Computed values

Within rVV10, a 2D sheet of monoclinic ordered WS1.5Te0.5 in P2/m (3 layers thick) (remark: doubtful) is found to have a mean electron effective mass of 0.59 electron masses.
monoclinic O9Si2SnZn3 in C2 was studied in PBEsol+D3, where its mean electron effective mass equals 0.44 electron masses.
tetragonal AuI2Rb3 in I4/mmm was studied in PBEsol, where its mean electron effective mass equals 0.58 electron masses.
A 2D sheet of trigonal CI2Y2 in P-3m1 (3 layers thick) was studied in r2SCAN+D3(BJ), where its mean electron effective mass equals 0.36 electron masses.
Within N12, BeHgZn3Te5 in Imm2 is found to have a mean electron effective mass of 0.08 electron masses.
monoclinic Br2ClHK4 in P2/m was studied in r²SCAN (remark: doubtful), where its mean electron effective mass equals 0.82 electron masses.
trigonal O8P2W in P-3m1 was studied in r2SCAN+rVV10, where its mean electron effective mass equals 0.68 electron masses.
monoclinic Ag2O6TeZn2 in C2/m was studied in PBEsol, where its mean electron effective mass equals 0.48 electron masses.
Within LDA, chalcopyrite As2CdSi in I-42d is found to have a mean electron effective mass of 0.04 electron masses.
Within r2SCAN+D3(BJ), a 2D sheet of monoclinic ordered In0.75Ga0.25Se in Pm (1 layer thick) is found to have a mean electron effective mass of 0.19 electron masses.
rhombohedral Li2MgN2Zn in R3m was studied in PBEsol, where its mean electron effective mass equals 0.19 electron masses.
rhombohedral ordered ZrSe0.25S1.75 in R3m was studied in HSE06, where its mean electron effective mass equals 0.33 electron masses.
InGeS3 in P-31m was studied in LDA, where its mean electron effective mass equals 0.18 electron masses.
Within PBEsol+D3, hexagonal ordered NaSe0.5S0.5 in P6_3mc is found to have a mean electron effective mass of 0.35 electron masses.
Within PBEsol, Ag2SiSSe2 in Cmc21 is found to have a mean electron effective mass of 0.14 electron masses.
Within HSE06, CsCaI3 in R-3c is found to have a mean electron effective mass of 0.33 electron masses.